Simulation summary

| Formula | System | Method | Remark | q at E_F of the electrode [e] | Bader charge transfer from defect to electrode, in electrons gained by the electrode | Shortest bond length of the La atom, to O [angstrom] | Bader charge on La [e] |
|---|---|---|---|---|---|---|---|
| La on Hf's site in a stack of monoclinic HfO2(010) between TiN(001) electrodes with 7.5 more O per nm² | 5.7 Å from the electrode's outer plane at interface 1, in the monoclinic HfO2, at a site bonded to 7 O, 9.4×10¹³ per cm² | HSE06 | one site in one model | -1 | -0.35 | 2.220 | 2.17 |